Computed values

Compound	Case	Method	Remark	Energy change on adsorption of the intact molecule (negative if bound) [eV]
amorphous SiO2 surface with an OH density of 4.1 nm⁻²	MoOCl4 adsorbed on a full inhibitor layer of trimethoxy(propyl)silane (bound by Si(nPr)(OMe)3 + H* → SiC5H13O2* + CH4O; 2.8 per nm²), less one molecule per cell,, A = 1.45 nm² per cell	r²SCAN+rVV10	not checked against measurements; one patch of a glass that a learned potential made; the slab has a lower form	-1.05